First-principles data

IrAgK2H6 (P-3m1) by DFT (r2SCAN) -> effective mass of electrons 0.66 m_0
CoPdO2 delafossite, +1.5% strain applied along the [1-100] axis by HISS -> mean atomic volume 10.2 Å³ per atom